Computed values

formula, case, method, nearest-neighbor distance from adsorbate Al to surface Al [Å], nearest-neighbour O_ads–Al_surf distance [Å], longest C-C bond length in the adsorbate [Å], Al–O bond length in the adsorbate [Å], C–O bond length in the adsorbate [Å], Al–N bond length in the adsorbate [Å]
Al(dmap)I adsorbed on Al-terminated θ-CuAl2(001), dmap: 1-dimethylamino-2-propoxide, rev-vdW-DF2, 2.57, 1.90, 1.53, 1.87, 1.45, 2.10